Computed values

An N atom (bonded to 2 H and C, and to Mo of the surface) of intact adsorbed aniline on (110) surface of molybdenum with a 2×1 superstructure of oxygen in threefold hollows at half-monolayer coverage (coverage 0.89 per nm²) was studied in RPBE ΔSCF on r²SCAN+rVV10 geometries (remark: not checked against measurements), where its core-level N 1s binding-energy shift (relative to N bonded to 2 H and C in gaseous aniline, after adding the adsorbate-free surface's work function) equals -0.10 eV.
Within HSE06 ΔSCF on r²SCAN+rVV10 geometries, an N atom (in C9H24HfN3; bonded to 2 C and Hf; one of 3 alike) of the adsorbed product of the step N-H* + Hf(NEtMe)4 → N-Hf(NEtMe)3* + HNEtMe on NH2/H-terminated AlN(10-10) (one NH2 on each top-layer Al, one H on each top-layer N) (coverage 1.08 per nm²) (remark: not checked against measurements; the product may have lower forms) is found to have a ΔBE(N 1s) relative to N bonded to 2 C and 1 Hf in Hf(NEtMe)4(g) of -1.58 eV.
An N atom (bonded to 2 C and Hf; one of 2 alike) of intact adsorbed Hf(NMe2)4 on amorphous HfO2 bearing 6.7 OH groups per square nanometer (coverage 0.84 per nm²) was studied in PBEsol ΔSCF on r²SCAN+rVV10 geometries (remark: not checked against measurements; one small patch, and a learned potential made the glass; at best metastable, as a reacted form is lower; a bond of the surface opens), where its N 1s binding energy shift relative to N bonded to 2 C and one Hf in gas-phase TDMAH equals -0.79 eV.
An N atom (in C4H12N2Si; bonded to 2 C and Si, and to Ru of the surface) of reacted SiH2(NMe2)2 (split into C4H12N2Si (on O and Ru) and 2 × H (on Ru)) on (0001) face of ruthenium with 25% of its hcp hollows filled by oxygen in a 2×2 superstructure (coverage 0.99 per nm²) was studied in r²SCAN ΔSCF on r²SCAN+rVV10 geometries (remark: not checked against measurements; other products may be lower), where its core-level N 1s binding-energy shift (relative to N bonded to 2 C and Si in gaseous SiH2(NMe2)2, after adding the adsorbate-free surface's work function) equals -0.13 eV, its initial-state part of the N 1s shift (relative to N bonded to 2 C and Si in gaseous SiH2(NMe2)2, after adding the adsorbate-free surface's work function) equals 2.57 eV and its final-state (screening) part of the N 1s shift (relative to N bonded to 2 C and Si in gaseous SiH2(NMe2)2, after adding the adsorbate-free surface's work function) equals -2.70 eV.
F on N's site in wurtzite GaN [P63mc] (charge 0, atom: N with 4 Ga at 1.91 to 1.97 Å, 3.4 Å from the defect) was studied in r²SCAN ΔSCF (remark: such values missed their lab check), where its N 1s XPS chemical shift relative to the defect-free host equals 0.25 eV, its initial-state term of ΔE_B(N 1s) (defective minus perfect crystal) equals 0.32 eV and its final-state relaxation contribution to the N 1s BE shift from the perfect-lattice value equals -0.07 eV.
An N atom (bonded to 3 Si at 1.69 to 1.75 Å; 2.7 Å from the defect's centre; 6.5 Å into the amorphous Si3N4 from the interface) at an N vacancy (charge -2; spin moment 1 μB; 4.6 Å into the amorphous Si3N4 from the interface) in a stack of SiO2/Si3N4 interface was studied in HSE06 ΔSCF (remark: atoms' shifts narrowly missed their lab check; one small model of the interface; the mean of any spin-split line; atoms move off their sites), where its N 1s BE shift (reference: mean peak position inside the amorphous Si3N4, defect absent) equals -1.98 eV.
Within r²SCAN ΔSCF on HSE06 geometries, an N atom (bonded to 3 Si at 1.74 to 1.78 Å; 2.4 Å from the defect's centre; 5.7 Å into the amorphous Si3N4 from the interface at the metal face (0001) of Al0.25Ga0.75N) at interstitial H (charge -1; 4.9 Å into the amorphous Si3N4 from the interface at the metal face (0001) of Al0.25Ga0.75N) in a stack of Si3N4/Al0.25Ga0.75N stack with interfaces on the polar Al0.25Ga0.75N faces (remark: atoms' shifts narrowly missed their lab check; one small model of the interface; includes this model's interface dipole) is found to have a N 1s XPS chemical shift relative to the average binding energy inside defect-free Al0.25Ga0.75N of -0.81 eV.
Within r²SCAN ΔSCF on r²SCAN+rVV10 geometries, an N atom (in a molecule with no bond to the surface; bonded to 2 C and Sn; one of 4 alike) of intact adsorbed Sn(NMe2)4 on CH3-terminated amorphous SiO2 (4.1 Si-CH3 nm⁻²) (coverage 0.69 per nm²) (remark: not checked against measurements; one small patch, and a learned potential made the glass) is found to have a N 1s BE shift vs. N bonded to 2 C and Sn in Sn(NMe2)4(g) of -0.61 eV, an initial-state component of the N 1s chemical shift with respect to N with one Sn and 2 C neighbours in tetrakis(dimethylamido)tin(IV) vapour of -0.09 eV and a final-state (screening) part of the N 1s shift (relative to N bonded to 2 C and Sn in gaseous Sn(NMe2)4) of -0.52 eV.
An N atom (in H8NSi3; bonded to 3 Si, and to Al of the surface) of reacted trisilylamine (split into H8NSi3 (on Al and O) and H (on Al)) on clean (0001) face of Al2O3 in the alpha phase (coverage 0.73 per nm²) was studied in r²SCAN ΔSCF on r²SCAN+rVV10 geometries (remark: not checked against measurements; other products may be lower), where its ΔBE(N 1s) vs. gas-phase SiH3(NSi2H6) (reference N bonded to 3 Si) equals -1.24 eV, its initial-state N 1s chemical shift referenced to N bonded to 3 Si atoms in the free SiH3(NSi2H6) molecule equals -0.09 eV and its electronic relaxation part of the nitrogen 1s XPS shift, referenced to N attached to 3 Si in SiH3(NSi2H6) vapour equals -1.15 eV.
An N atom (bonded to 2 C and Hf; one of 2 alike) of intact adsorbed Hf(NMe2)4 on pristine NiAl(110) (coverage 1.08 per nm²) was studied in PBEsol ΔSCF on r²SCAN+rVV10 geometries (remark: not checked against measurements; the hole is probably overscreened in this small cell), where its ΔBE(N 1s) vs. N bonded to 2 C and Hf in Hf(NMe2)4(g) after adding Φ of the adsorbate-free surface equals -0.02 eV.
Within PBEsol ΔSCF on r²SCAN+rVV10 geometries, an N atom (in C5H5N; bonded to 2 C, and to Si of the surface) of reacted pyridine (inserted into a surface Si-Si bond) on Si(100)-(2×1) with the dangling bond of every dimer atom saturated by one F (coverage 0.85 per nm²) (remark: not checked against measurements; other products may be lower) is found to have a core-level N 1s binding-energy shift (relative to N bonded to 2 C in gaseous pyridine) of 0.14 eV.
Within PBEsol ΔSCF on r²SCAN+rVV10 geometries, an N atom (bonded to N and O) of intact adsorbed N2O on clean Ir(111) surface (coverage 0.98 per nm²) (remark: not checked against measurements; at best metastable, as a reacted form is lower) is found to have a core-level N 1s binding-energy shift (relative to N bonded to N and O in gaseous N2O, after adding the adsorbate-free surface's work function) of -7.35 eV.
Within r²SCAN ΔSCF, the hafnium-vacancy pair (Hf_Si–V_N) in beta-Si3N4 (charge +1, on the N site with 3 Si at 1.73 Å, atom: N with 2 Si at 1.70 to 1.71 Å and 1 Hf at 1.98 Å, 2.0 Å from the defect) (remark: such values missed their lab check) is found to have a N 1s core-level shift relative to the same site in the perfect crystal of -0.22 eV, a N 1s BE shift referenced to the mean over N sites in the pristine host of -0.12 eV, an initial-state N 1s binding-energy shift with respect to the corresponding site in the pristine crystal of 0.04 eV and a final-state term of the N 1s CLS (referenced to the equivalent site in the defect-free bulk) of -0.26 eV.
The phosphorus-nitrogen pair (P_C–N_i) in 4H-SiC (4H polytype, charge 0, on the C site with 4 Si at 1.88 to 1.90 Å, atom: N with 1 C at 1.44 Å and 3 Si at 1.65 to 2.06 Å, part of the defect) was studied in PBEsol ΔSCF on r²SCAN geometries (remark: such values missed their lab check), where its ΔE_B(N 1s) relative to N_C (q = +1) equals -2.44 eV.
Within LAK ΔSCF on r²SCAN geometries, an N atom (bonded to 1 Al at 2.02 Å, 4 Ti at 2.14 to 2.23 Å and 1 Hf at 2.33 Å; bonded to the added Al; in the electrode's outer plane against the amorphous HfO2) at Al on Ti's site (in the electrode's outer plane against the amorphous HfO2) in a stack of amorphous HfO2/amorphous SiO2 stack sandwiched between TiN(001) electrodes with 1.7 additional oxygen atoms/nm² (remark: atoms' shifts narrowly missed their lab check; one small model of the interface) is found to have a N 1s binding energy shift with respect to the same atom without the defect of -0.21 eV.
Within r²SCAN ΔSCF, a substitutional oxygen impurity at the nitrogen site (O_N) in cubic BN (charge -1, atom: N with 3 B at 1.48 to 1.49 Å, 5.4 Å from the defect) (remark: such values missed their lab check) is found to have a N 1s XPS chemical shift relative to the defect-free host of -2.57 eV, an initial-state term of ΔE_B(N 1s) (defective minus perfect crystal) of -2.58 eV and a final-state relaxation contribution to the N 1s BE shift from the perfect-lattice value of 0.01 eV.